[DFT (r2SCAN)] TaVC [P3m1]: volumetric mass density = 10.92 g/cm3, E_compound − E_competing phases = 58 meV per atom, atomization energy per atom = 7.32 eV/atom, density of states at the Fermi level = 0.30 per eV per atom
[DFT (r2SCAN)] TiNbCu2 [P4/nmm]: volumetric mass density = 7.64 g/cm3, atomization energy per atom = 4.74 eV/atom, density of states at the Fermi level = 0.625 per eV per atom
[r²SCANh] Cu2HgSnTeSe3 [Cm]: ΔH_f = -0.33 eV/atom
[r²SCAN+rVV10] CaPb31Se32 [Pm-3m]: ΔH_f = -0.72 eV/atom